{"compound": "Fe₂PtTa", "space_group": "I4̄m2", "method": "EAM (force field)", "GH [GPa]": 47.89, "polycrystalline Young's modulus (Hill) [GPa]": 133.9, "C11 [GPa]": 249.0, "C12 [GPa]": 228.4, "C13 [GPa]": 198.8, "C33 [GPa]": 232.4}
{"compound": "Au₂Ca₂PSb", "space_group": "P3m1", "system": "point defect v_P×, 24-atom supercell, elemental reference states", "method": "DFT (PBEsol)", "defect formation enthalpy ΔHf [eV]": 2.1}
{"compound": "Cr₅V₄", "space_group": "I4/mmm", "system": "(110) face, thickness t = 6.1 Å", "method": "r2SCAN meta-GGA", "vacuum work function [eV]": 4.9}
{"compound": "BCaPdPt₃", "space_group": "P6/mmm", "method": "vdW-DF3-opt1", "ΔEf [eV atom⁻¹]": -0.7}
{"compound": "Y4BSe3", "space_group": "Cmmm", "method": "HSE06 hybrid DFT", "Debye temperature ΘD from the average sound velocity [K]": 369.7}
{"compound": "PdTi₅", "space_group": "P4/mmm", "method": "PET-OMat-S (machine-learned potential)", "cell volume per atom [Å^3/atom]": 17}
{"compound": "RbTlI2", "space_group": "R-3m", "system": "(10-10) surface, 4.3 Å film", "method": "HSE06 hybrid DFT", "calculated lowest direct bandgap [eV]": 2.635}
{"compound": "Co₃Pd", "space_group": "P6₃/mmc", "method": "MEAM (force field)", "bulk elastic modulus [GPa]": 269}
{"compound": "AuCa₅Si₂", "space_group": "Fmmm", "system": "point defect Al_Si, substitution level 1/8", "method": "HSE03", "near-Fermi-level density of states (DOS, window half-width ≈ 0.4 eV) [states/eV per atom]": 0.505}
{"compound": "Cu₆O₈Sn", "space_group": "Fm3̄m", "system": "point defect v_Cu×, 30-atom supercell, elemental reference states", "method": "PBEsol+D3(BJ)", "remark": "doubtful: it includes the strain energy of another functional's geometry", "defect formation enthalpy ΔHf [eV]": 1.6}
{"compound": "AgCuHgS₄Si", "space_group": "I4̄", "method": "r2SCANh", "calculated bandgap [eV]": 1.3}
{"compound": "Al₅Ga₂N₇", "space_group": "C2/m", "system": "(100) face, thickness t = 9.1 Å", "method": "DFT-LDA", "remark": "doubtful: the cells may differ in a second way, such as a distortion that only some of them made, so their differences needn't come from the stated change", "calculated bandgap [eV]": 2.1}
{"compound": "In3Ga3STe5", "space_group": "Cm", "method": "HISS", "electron effective mass m* [mₑ]": 0.38}
{"compound": "La3Au8In3", "space_group": "P-1", "method": "r2SCAN meta-GGA", "near-Fermi-level density of states (DOS, window half-width ≈ 0.4 eV) [states/eV per atom]": 0.485}
{"compound": "In₂SbSe", "space_group": "C2/m", "method": "DFT-LDA", "cell volume per atom [Å^3/atom]": 25}
{"compound": "In₂Ni₆SbSn", "space_group": "P2", "system": "point defect Al_In (site 2 of 2), substitution level 1/6", "method": "r2SCAN+rVV10+SOC", "remark": "doubtful: it includes the strain energy of another functional's geometry", "substitutional energy [eV]": -0.3}
{"compound": "Bi₂Te₃", "system": "freestanding sheet", "method": "r2SCAN meta-GGA", "E_vac − E_CBM [eV]": 4.2}
{"compound": "ZnSnSb2", "space_group": "I-42d", "system": "Mn substituting for Sn, 25% Mn", "method": "r2SCAN meta-GGA", "remark": "doubtful: the moment doesn't fit the electron count, so bands are partly filled on this k-mesh", "total spin magnetic moment of the cell [Bohr magnetons]": 3.642, "largest local magnetic moment (spin contribution) [Bohr magnetons]": 4.162}
{"compound": "rock-salt HfN", "space_group": "Fm-3m", "system": "Gd substituting for Hf, 1 in 16", "method": "TASK", "near-Fermi-level density of states (DOS, window half-width ≈ 0.4 eV) [states/eV per atom]": 0.271, "electron spin polarization in an energy window around EF [%]": -1.25, "total spin magnetic moment of the cell [Bohr magnetons]": 6.864, "largest local magnetic moment (spin contribution) [Bohr magnetons]": 6.759}
{"compound": "Al₃MoSc₄", "space_group": "I4/mmm", "method": "r2SCAN meta-GGA", "ΔEf [eV atom⁻¹]": -0.4}
{"compound": "CuO₄S", "system": "point defect Cl_O (1-fold site) in a sheet, substitution level 1/16", "method": "DFT (PBEsol)", "remark": "not the ground state", "calculated largest eigenvalue gap in the neighborhood of the Fermi level [eV]": 2.151, "calculated ε(lowest unoccupied) − ε(highest occupied) [eV]": 0.000}
{"compound": "Mg₂PbSe₂Te", "space_group": "Cmc2₁", "method": "SevenNet-0 (machine-learned potential)", "GH [GPa]": 10.19, "polycrystalline Young's modulus (Hill) [GPa]": 27.90, "νH": 0.369, "polycrystalline P-wave velocity [km/s]": 3.274, "polycrystalline shear wave velocity [km/s]": 1.491, "Debye temperature ΘD from the average sound velocity [K]": 156.5}
{"compound": "Ag₂CuSe₄Sn", "space_group": "I4̄", "system": "point defect Agᵢ×, 32-atom supercell, elemental reference states", "method": "r2SCAN+SOC", "remark": "doubtful: it includes the strain energy of another functional's geometry", "defect formation enthalpy ΔHf [eV]": 0.2}
{"compound": "CoPd₃", "space_group": "R3̄m", "system": "(112̄0) face, thickness t = 5.4 Å", "method": "SevenNet-0 (machine-learned potential)", "surface energy σ [J m-2]": 1.6}
{"compound": "N₂OZr₂", "space_group": "I4/mmm", "system": "(100) face, thickness t = 10.0 Å", "method": "DFT-LDA", "E_vac − E_CBM [eV]": 3.0}
{"compound": "Fr₄Te₄Zr", "space_group": "Fmm2", "method": "PET-MAD-S 1.6 (machine-learned potential)", "cell volume per atom [Å^3/atom]": 53}
{"compound": "LaAg3In2", "space_group": "P63/mmc", "method": "r2SCAN meta-GGA", "cell volume per atom [Å^3/atom]": 23}
{"compound": "GaHf₆P₂", "space_group": "P6̄2m", "system": "(101̄0) face, thickness t = 6.2 Å", "method": "DFT (PBEsol)", "surface energy σ [J m-2]": 2.1}
{"compound": "AgCuY", "space_group": "I4mm", "system": "(110) face, thickness t = 12.5 Å", "method": "HSE06 hybrid DFT", "remark": "doubtful: it includes the strain energy of another functional's geometry", "surface energy σ [J m-2]": 1.0}
{"compound": "Ag₂GeS₄Sb", "space_group": "Pmn2₁", "method": "DFT (PBEsol)", "near-Fermi-level density of states (DOS, window half-width ≈ 0.4 eV) [states/eV per atom]": 0.212}
{"compound": "BaGe₂Sr", "space_group": "Pmc2₁", "system": "(010) face, thickness t = 12.5 Å", "method": "DFT (PBEsol)", "near-Fermi-level density of states (DOS, window half-width ≈ 0.2 eV) [states/eV per atom]": 0.703}
{"compound": "C₂SSc₄Se", "space_group": "P6̄m2", "system": "(112̄0) face, thickness t = 8.6 Å", "method": "HSE06 hybrid DFT", "remark": "doubtful: it includes the strain energy of another functional's geometry", "surface energy σ [J m-2]": 1.7}